We ran DD-PBE0 on HSE06 geometries on H at an interstitial site complexed with a Zr atom occupying an Al lattice site (H(i)–Zr(Al)) in wurtzite aluminium nitride (charge -1, spin 1/2, about Cs symmetry, nucleus: N with 4 Al at 1.83 to 1.92 Å, 3.63 Å from the atom with the most spin) and found that its isotropic ¹⁴N hyperfine coupling a is 10.5 MHz, its axial ¹⁴N hyperfine coupling b (A∥ = a + 2b) is 0.86 MHz, its quadrupole coupling eQVzz/h of ¹⁴N is -0.81 MHz and its net spin on the atom (in its Voronoi cell) is 0.021 electrons.

When Fe on Ga's site next to Sn on Ga's site in wurtzite GaN (space group P63mc) (charge +1, spin 5/2, about Cs symmetry, nucleus: N with 3 Ga at 1.95 Å and 1 Fe at 1.96 Å, 1.96 Å from the atom with the most spin, mean of 2 alike) is calculated with DD-PBE0 on HSE06 geometries, the isotropic ¹⁴N hyperfine coupling a is 4.59 MHz, the axial ¹⁴N hyperfine coupling b (A∥ = a + 2b) is 1.00 MHz, the quadrupole coupling eQVzz/h of ¹⁴N is -0.73 MHz and the net spin on the atom (in its Voronoi cell) is 0.178 electrons.